Pd7InGe2 (#139) / HSE06 (remark: doubtful: it includes the strain energy of another functional's geometry) / formation energy from the elements -0.67 eV atom⁻¹
Mg14InGa (P4/mmm) / HSE06 (remark: doubtful) / density of states within about 0.4 eV of the Fermi energy 0.335 states/eV per atom
ScInS3 (P21/m), sheet, 2 layers / HSEsol / computed band gap E_g 2.89 eV
AuBi2Sb (#166), neutral antimony-site vacancy, supercell of 28 atoms / r²SCAN / mean radial shift ⟨Δr⟩ of the defect's first neighbours (negative if inward) 0.158 Å / maximum host-atom displacement 0.172 Å
ordered Ge0.5Si0.5O2 (#47), fluorine substituting for oxygen (next to 3 Ge), substitution level 1/32 / r²SCAN (remark: doubtful) / substitution energy 2.84 eV
Ta4Ru (I4/m), (100) surface, 10.8 Å film / GGA-PBEsol / density of states within about 0.2 eV of the Fermi energy 0.729 states/eV per atom
ordered Cd0.625Hg0.375Te (#81) / HSE06 / computed maximum gap around the Fermi energy 0.879 eV / computed highest occupied to lowest unoccupied eigenvalue gap 0.879 eV
Ag4GaSn (C2/m), neutral Ga vacancy, 24-atom cell, from the pure elements / GGA-PBEsol / E_form 1.03 eV
Sc2Ru3Al (#65), (100) face, 4.3 Å thin film / rev-vdW-DF2 / density of states within about 0.2 eV of the Fermi energy 1.335 states/eV per atom
ZrMo2Ga4 (#139) / vdW-DF-cx / density of states within about 0.4 eV of the Fermi energy 0.532 states/eV per atom
ordered In0.125Ga0.375Al0.5As (#8), germanium substituting for arsenic (site 5 of 8), substitution level 1/24 / HSE06 / computed highest occupied to lowest unoccupied eigenvalue gap 0.000 eV
Ag2In (#63), (001) face, 4.8 Å thin film / HSE06 / computed band gap E_g 0.00 eV
Mg3BN3 (#194), tungsten substituting for magnesium (3-fold site), substitution level 1/24 / r2SCAN+rVV10 (remark: doubtful: the moment doesn't fit the electron count, so bands are partly filled on this k-mesh) / computed maximum gap around the Fermi energy 1.151 eV / computed highest occupied to lowest unoccupied eigenvalue gap 0.000 eV
ordered Ba0.5Sr0.5Ga2O4 (#44), neutral oxygen-site vacancy (site 1 of 3), 28-atom host supercell, chemical potentials taken from the elemental phases / r2SCAN+D3(BJ)-ATM / E_form 4.29 eV
RbZnI3 (C2/m) / GGA-PBEsol / formation energy from the elements -1.13 eV atom⁻¹
MgLaPtGe2 (#119), gold substituting for platinum, substitution level 1/5 / GGA-PBEsol / density of states within about 0.4 eV of the Fermi energy 0.248 states/eV per atom